Computed values

formula  space group  method  theoretical energy gap [eV]  experimental value
orthorhombic SnO  Pmn2₁  HSE  2.08  SnO (P4/nmm): band gap = 0.7 eV (indirect, approximate)
tetragonal CdSrCs₂Br₆  I4/m  HSE  4.55  -
orthorhombic Li₂NaCl₃  Cmc2₁  HSE  6.65  -
Li3B2  P63/mmc  r2SCAN+rVV10  0.00  -
orthorhombic TaRbO₃  Amm2  HSE  3.79  -
CsAgIBr  Cmcm  HSE  3.45  -
SnSe2  I-42d  r2SCAN+rVV10  1.49  SnSe2 (trigonal, P-3m1): band gap = 0.97 eV (indirect)
tetragonal Bi₄PbHg₃Na₂  P4/mmm  r²SCAN  0.00  -
cubic IrNaK₂F₆  Fm3̄m  HSE  4.68  -
defect chalcopyrite CdGa2Te4  I-4  r²SCAN  1.60  -
RbAg3TeSe  C2/m  r2SCAN+rVV10  0.35  -
trigonal CdBi₄Te₇  P3̄m1  HSE06 with spin-orbit coupling  0.06  -
monoclinic In₂Se₃  C2/m  HSE  1.33  In2Se3 (phase not stated): band gap = 1.25 eV (298 K)
1T-Sc₂CCl₂  P3̄m1  HSE  1.64  -
monoclinic NbTaCl₈  C2  an optimally tuned hybrid with spin-orbit coupling  2.60  -
Ba2PbO3  Cm  r2SCAN+rVV10  2.74  -
tetragonal Cs₃H₃S₂  P4/n  HSE  3.96  -
Tl2CaF4  I4/mmm  r²SCAN  3.80  -
triclinic MoO₃·H₂O  -  HSE  4.68  -
MgRhGeH  P4/nmm  GGA-PBEsol  0.00  -
rhombohedral SnBeAc₂O₆  R3̄  DD-r2SCANH with spin-orbit coupling  6.34  -
monoclinic Ga₂ICl₇  C2  r2SCAN+D4  2.20  -
rhombohedral In₂Li₃  R3̄m  r²SCAN  0.00  -
tetragonal MgK₂Cl₄  I4/mmm  HSE  6.38  -